When a neutral Sb-site vacancy (VSb) in AgBa₂SbO₆ [I4/m, no. 87] (50-atom supercell) is calculated with r²SCAN+D3(BJ), the net spin magnetization integrated over the cell is 3 μB and the largest local magnetic moment (spin contribution) is 0.597 μB.

We ran r2SCAN on a neutral Fr vacancy in FrLiWO4 [I-4] (28-atom cell) and found that its net spin magnetization integrated over the cell is 1 μB and its largest local magnetic moment (spin contribution) is 0.081 μB.